Y2Si2O7 in P21/m by r2SCAN → electron Fröhlich coupling constant 2.19, electron polaron binding energy 157 meV, electron polaron mass 0.76 m₀, hole–LO-phonon Fröhlich coupling α_h 7.72, effective LO phonon energy ħω_LO 70 meV
SrZnSn(PO4)2 in P-1 by r2SCAN → electron Fröhlich coupling constant 7.93, hole–LO-phonon Fröhlich coupling α_h 10.2, effective LO phonon energy ħω_LO 47 meV